Formula; Space group; System; Method; Remark; E_form [eV per atom]; experiment
Y2LuScO6; P21/c; -; r2SCAN+D3(BJ)-ATM; -; -3.87; -
In₃GaAlAsSb₄; Pm; -; PBEsol; -; -0.10; -
CsGaBr₄; Pnma; -; PET-MAD-S 1.6 (machine-learned potential); -; -1.56; -
Zr₃Pt₃Zn₂Ga; Amm2; -; PET-MAD-S 1.6 (machine-learned potential); -; -0.98; -
Hg₂ZnSTe₂; Cm; -; N12; -; -0.20; -
ScCrO₃; Pnma; -; PBEsol; not the ground state; -2.80; -
ScGa₂N₃; Cmc2₁; -; N12; doubtful: it includes the strain energy of another functional's geometry; -0.77; -
tetragonal BiOCl; P4/nmm; -; LDA; doubtful: it includes the strain energy of another functional's geometry; -1.53; formation enthalpy -87.7 kcal/mol (298 K)
AlGa₃Se₂S₂Te₂; P1; -; PBEsol; -; -0.58; -
Ag₄SiCO₆; Pm; -; vdW-DF2; -; -1.24; -
Ba₂SrCaTe₄; P2/m; -; r2SCAN; -; -2.03; -
Sc₂AsSe; R-3m; -; LDA; doubtful: it includes the strain energy of another functional's geometry; -1.62; -
SrZn₂P₂; I4/mmm; -; SevenNet-0 (machine-learned potential); -; -0.66; -
CaCu₂Al; R-3m; -; r2SCAN; -; -0.28; -
TaIrAl; P-62m; -; PET-MAD-S 1.6 (machine-learned potential); -; -0.74; -
ZrTi₂Nb₂N₅; I4mm; -; PBEsol; -; -1.60; -
MgCdZn₂TeSe₃; Pm; -; PET-OMat-S+D3(BJ) (machine-learned potential); -; -0.65; -
Sn₄PtS₁₀; C2/m; free-standing 2D crystal, layer count 1; LDA; doubtful: it includes the strain energy of another functional's geometry; -0.52; -
Pb4CdS3Se2; I4mm; -; PET-MAD-S 1.6 (machine-learned potential); -; -0.68; -
Pd₂Ni₆N; Fm-3m; -; r2SCAN+rVV10; -; 0.05; -
LaIrIn₂; Cmcm; -; LDA; doubtful: it includes the strain energy of another functional's geometry; -0.60; -
Au2CuZn4; R-3m; -; r2SCAN; -; -0.17; -
Ba₄GaTaO₈; Cmmm; -; MACE-MPA-0 (machine-learned potential); -; -2.83; -
InSe₃; P1; free-standing 2D crystal, layer count 1; optB88-vdW; doubtful: it includes the strain energy of another functional's geometry; -0.15; -